Simulation summary

crystal & lab value & functional & calculated band gap [eV] \\
\hline
t-ZrO₂ & band gap 5.8 eV (tetragonal) & LAK & 4.7 \\